o-hafnia (#29), C$_{O}$-F$_{O}$, charge 0, spin 1/2, on the O site with 3 Hf at a mean 2.10 Å and the O site with 4 Hf at a mean 2.18 Å, about C1 symmetry, nucleus: O with 3 Hf at 2.01 to 2.17 Å, 2.82 Å from the atom with the most spin by r²SCAN on HSE06 geometries (remark: this charge is never the stable one; the electron may be partly the host's own; in a test radical the isotropic part was over 25% off the all-electron value) -> ¹⁷O Fermi contact term -8.57 MHz, uniaxial hyperfine constant b of the oxygen-17 nucleus (A∥ = a + 2b) -3.38 MHz
α-quartz silica (#154), Hf$_{Si}$-S$_{O}$, charge +3, spin 1/2, about C1 symmetry, nucleus: O with 1 S at 1.58 Å and 1 Si at 1.74 Å, 1.58 Å from the atom with the most spin by r²SCAN on HSE06 geometries (remark: in a test radical the isotropic part was over 25% off the all-electron value) -> ¹⁷O Fermi contact term -30.2 MHz, uniaxial hyperfine constant b of the oxygen-17 nucleus (A∥ = a + 2b) -30.6 MHz
HfZrO4 (Pc), W on Hf's site next to a vacancy of O, polar orthorhombic phase, Hf and Zr in alternate (001) planes, charge +1, spin 1/2, on the O site with 2 Hf and 2 Zr at a mean 2.19 Å, about C1 symmetry, nucleus: O with 1 W at 2.14 Å, 2 Zr at 2.16 to 2.23 Å, 1 Hf at 2.17 Å and 1 O at 2.45 Å, 2.14 Å from the atom with the most spin by DD-PBE0 on HSE06 geometries -> ¹⁷O Fermi contact term 2.47 MHz, uniaxial hyperfine constant b of the oxygen-17 nucleus (A∥ = a + 2b) -3.25 MHz, eQV_zz/h at the ¹⁷O nucleus -3.27 MHz, integrated spin magnetization in the atom's Voronoi volume 0.032 electrons
zircon (ZrSiO$_{4}$), N$_{O}$-Y$_{Zr}$, charge 0, spin 1, about Cs symmetry, nucleus: O with 1 Si at 1.62 Å, 1 Zr at 2.20 Å and 1 Y at 2.27 Å, 2.7 Å from the atom with the most spin by DD-PBE0 on HSE06 geometries -> ¹⁷O Fermi contact term -4.58 MHz, uniaxial hyperfine constant b of the oxygen-17 nucleus (A∥ = a + 2b) -1.54 MHz, eQV_zz/h at the ¹⁷O nucleus -2.96 MHz, integrated spin magnetization in the atom's Voronoi volume 0.018 electrons
monoclinic zirconium dioxide (#14), C$_{O}$-Y$_{Zr}$, charge 0, spin 1/2, on the O site with 3 Zr at a mean 2.09 Å, about C1 symmetry, nucleus: O with 3 Zr at 2.04 to 2.15 Å, 2.74 Å from the atom with the most spin by HSE06 -> ¹⁷O Fermi contact term -7.92 MHz, uniaxial hyperfine constant b of the oxygen-17 nucleus (A∥ = a + 2b) -3.90 MHz, integrated spin magnetization in the atom's Voronoi volume 0.031 electrons, s-orbital spin population in the atom's PAW sphere 0.001 electrons, p-projected spin magnetization within the atom's PAW sphere 0.018 electrons
θ-aluminum oxide (#12), Mg$_{Al}$-H$_{i}$, charge -1, spin 1/2, on the Al site with 6 O at a mean 1.93 Å, about C1 symmetry, nucleus: O with 1 H at 1.43 Å, 2 Al at 1.75 to 1.87 Å and 1 Mg at 2.06 Å, 1.43 Å from the atom with the most spin by DD-PBE0 on HSE06 geometries (remark: this charge is never the stable one) -> ¹⁷O Fermi contact term -180 MHz, uniaxial hyperfine constant b of the oxygen-17 nucleus (A∥ = a + 2b) -35.4 MHz, eQV_zz/h at the ¹⁷O nucleus 2.57 MHz, integrated spin magnetization in the atom's Voronoi volume 0.218 electrons
wurtzite zinc oxide, Ag$_{Zn}$-Al$_{Zn}$, charge +1, spin 1/2, about C1 symmetry, nucleus: O with 3 Zn at 1.95 to 1.97 Å and 1 Ag at 2.10 Å, 2.1 Å from the atom with the most spin by HSE06 -> ¹⁷O Fermi contact term -21.7 MHz, uniaxial hyperfine constant b of the oxygen-17 nucleus (A∥ = a + 2b) -24.5 MHz, eQV_zz/h at the ¹⁷O nucleus -2.28 MHz, η$_{Q}$ 0.16, integrated spin magnetization in the atom's Voronoi volume 0.145 electrons, s-orbital spin population in the atom's PAW sphere 0.004 electrons
cubic yttria (#206), Hf$_{Y}$-Zr$_{Y}$, charge +1, spin 1/2, on the Y site with 6 O at a mean 2.28 Å and the Y site with 6 O at a mean 2.28 Å, about C1 symmetry, nucleus: O with 1 Hf at 2.09 Å, 1 Zr at 2.21 Å and 2 Y at 2.37 to 2.44 Å, 2.21 Å from the atom with the most spin by PBEsol on HSE06 geometries -> ¹⁷O Fermi contact term -11.3 MHz, uniaxial hyperfine constant b of the oxygen-17 nucleus (A∥ = a + 2b) -3.34 MHz, eQV_zz/h at the ¹⁷O nucleus 0.75 MHz, integrated spin magnetization in the atom's Voronoi volume 0.066 electrons
hexagonal La2O3 (P-3m1), Zr on La's site next to interstitial O, charge +2, spin 1/2, about C1 symmetry, nucleus: O with 1 O at 1.33 Å and 4 La at 2.60 to 2.82 Å, 1.33 Å from the atom with the most spin by DD-PBE0 on HSE06 geometries -> ¹⁷O Fermi contact term -29.3 MHz, uniaxial hyperfine constant b of the oxygen-17 nucleus (A∥ = a + 2b) -61.0 MHz, eQV_zz/h at the ¹⁷O nucleus -15.4 MHz, integrated spin magnetization in the atom's Voronoi volume 0.336 electrons
beta-Ga2O3 (C2/m), Fe on Ga's site next to Li on Ga's site, charge -2, spin 5/2, on the Ga site with 6 O at a mean 2.00 Å and the Ga site with 6 O at a mean 2.00 Å, about C1 symmetry, nucleus: O with 2 Ga at 1.82 to 1.92 Å and 1 Fe at 2.03 Å, 2.03 Å from the atom with the most spin by r²SCAN on HSE06 geometries (remark: in a test radical the isotropic part was over 25% off the all-electron value) -> ¹⁷O Fermi contact term -14.6 MHz, uniaxial hyperfine constant b of the oxygen-17 nucleus (A∥ = a + 2b) -2.45 MHz
tetragonal STO, Os$_{Ti}$, charge +1, spin 3/2, about C1 symmetry, nucleus: O with 2 Ti at 1.87 to 2.04 Å and 2 Sr at 2.69 to 2.70 Å, 4.3 Å from the atom with the most spin by r²SCAN on HSE06 geometries (remark: some of the distortion may be the host's own; in a test radical the isotropic part was over 25% off the all-electron value) -> ¹⁷O Fermi contact term -0.52 MHz, uniaxial hyperfine constant b of the oxygen-17 nucleus (A∥ = a + 2b) -0.54 MHz
wurtzite GaN (P63mc), Fe on Ga's site next to O on N's site, charge 0, spin 2, about Cs symmetry, nucleus: O with 3 Ga at 1.96 to 1.98 Å and 1 Fe at 2.20 Å, part of the defect, 2.2 Å from the atom with the most spin by HSE06 -> ¹⁷O Fermi contact term -8.65 MHz, uniaxial hyperfine constant b of the oxygen-17 nucleus (A∥ = a + 2b) -1.48 MHz, eQV_zz/h at the ¹⁷O nucleus 2.83 MHz, η$_{Q}$ 0.11, integrated spin magnetization in the atom's Voronoi volume 0.042 electrons, s-orbital spin population in the atom's PAW sphere 0.004 electrons
anatase titanium dioxide, Ni$_{Ti}$, charge -1, spin 1/2, about D2d symmetry, nucleus: O with 1 Ni at 1.85 Å and 2 Ti at 1.95 Å, 1.85 Å from the atom with the most spin, mean of 2 alike by r²SCAN on HSE06 geometries (remark: in a test radical the isotropic part was over 25% off the all-electron value) -> ¹⁷O Fermi contact term -3.46 MHz, uniaxial hyperfine constant b of the oxygen-17 nucleus (A∥ = a + 2b) 5.95 MHz
zircon-type hafnium silicate, Co$_{Hf}$, charge 0, spin 5/2, about Cs symmetry, nucleus: O with 1 Si at 1.62 Å, 1 Co at 2.10 Å and 1 Hf at 2.10 Å, 2.1 Å from the atom with the most spin, mean of 2 alike by HSE06 -> ¹⁷O Fermi contact term -10.8 MHz, uniaxial hyperfine constant b of the oxygen-17 nucleus (A∥ = a + 2b) -4.86 MHz, eQV_zz/h at the ¹⁷O nucleus 3.62 MHz, η$_{Q}$ 0.25, integrated spin magnetization in the atom's Voronoi volume 0.130 electrons, s-orbital spin population in the atom's PAW sphere 0.007 electrons
tetragonal germania, Fe$_{Ge}$, charge -1, spin 5/2, about D2h symmetry, nucleus: O with 2 Ge at 1.84 to 1.85 Å and 1 Fe at 1.96 Å, 1.96 Å from the atom with the most spin, mean of 4 alike by PBEsol on HSE06 geometries -> ¹⁷O Fermi contact term -13.1 MHz, uniaxial hyperfine constant b of the oxygen-17 nucleus (A∥ = a + 2b) -2.24 MHz, integrated spin magnetization in the atom's Voronoi volume 0.141 electrons
InGaZnO4 (P2/m), Rh on Ga's site, Ga and Zn ordered in rows, charge 0, spin 1, about Cs symmetry, nucleus: O with 1 Ga at 1.87 Å, 2 Zn at 1.97 to 2.25 Å and 1 Rh at 2.05 Å, 2.05 Å from the atom with the most spin, mean of 2 alike by DD-PBE0 on HSE06 geometries -> ¹⁷O Fermi contact term -28.4 MHz, uniaxial hyperfine constant b of the oxygen-17 nucleus (A∥ = a + 2b) -6.30 MHz, eQV_zz/h at the ¹⁷O nucleus 5.37 MHz, integrated spin magnetization in the atom's Voronoi volume 0.143 electrons
rock-salt magnesium oxide, F$_{O}$-Sc$_{Mg}$, charge 0, spin 1, about Cs symmetry, nucleus: O with 5 Mg at 2.05 to 2.11 Å and 1 Sc at 2.26 Å, 2.26 Å from the atom with the most spin by DD-PBE0 on HSE06 geometries (remark: the ground state is unsure) -> ¹⁷O Fermi contact term -6.20 MHz, uniaxial hyperfine constant b of the oxygen-17 nucleus (A∥ = a + 2b) -0.96 MHz, eQV_zz/h at the ¹⁷O nucleus -0.41 MHz, integrated spin magnetization in the atom's Voronoi volume 0.032 electrons